According to r2SCAN+rVV10, ScPoBr (Pmmn) has a specific heat cv at 298 K of 0.216 J g⁻¹ K⁻¹.
At the DFT (r2SCAN) level, HfLa2O5 (Cmcm, No. 63) shows a specific heat cv at 298 K of 0.307 J g⁻¹ K⁻¹.